First-principles data

Compound & Case & Functional & Remark & Result \\
\hline
Au segregated at the Σ9 (221)[1$\bar{1}$0] symmetric tilt grain boundary in fcc Cu & one solute atom per 0.77 nm² & PBEsol & only its sign in r2SCAN was checked against measurements & solute-induced change in the work of separation per solute atom in the Rice-Wang model, solute staying where cleavage leaves it (negative = embrittling) -0.29 eV \\
substitutional P on Cu sites at the (112)[1$\bar{1}$0] symmetric tilt grain boundary of θ-phase CuAl$_{2}$ & one solute atom per 0.83 nm² & PBEsol & not checked against measurements; the fracture surfaces are metastable & Rice-Wang change in cleavage work per impurity atom (negative when embrittling), impurity at its minimum-energy site on either cleaved surface -1.48 eV \\
W substituting for Al at the Σ3 (111)[1-10] symmetric tilt grain boundary in CsCl-type NiAl & one solute atom per 0.57 nm² & RPBE & not checked against measurements & Rice-Wang change in cleavage work per impurity atom (negative when embrittling), impurity at its minimum-energy site on either cleaved surface 0.01 eV \\
B segregated to the coincidence interface between Ru(0001) and N-terminated TaN(0001) in the WC structure & one solute atom per 1.01 nm², matched at 16:13 surface cells, rotated by 13.9°, TaN strained by 2.2% and 2.2% & PBEsol & the same calculation in r2SCAN missed its lab check; an idealized interface, with no sites tried inside the TaN; the fracture surfaces are metastable & solute-induced change in the work of separation per solute atom in the Rice-Wang model, solute on the Ru side after fracture (negative = embrittling) -0.46 eV \\